Calculated properties

Within r2SCAN+rVV10, the etch step H2O2(g) → H2O (near the surface, with no covalent bond to it) + O (on a further Ge and a further Si), with the surface's Ge-Si parted (the first reaction of H2O2 near the Si-Ge dimer bond of (*GeH)(*Si)2SiH) on Si₀.₅Ge₀.₅(100)-(2×1):H (one H per dimer atom) (near the site: one Ge that starts bonded to H at 1.54, Si at 2.40, Si at 2.46 and Ge at 2.44 Å, 1.22 nm² cell) (remark: one random arrangement of the alloy) is found to have a scissile O–O bond length in the transition-state geometry of 1.71 angstrom and a lower limit of the transition-state imaginary vibrational frequency of 370 cm^-1.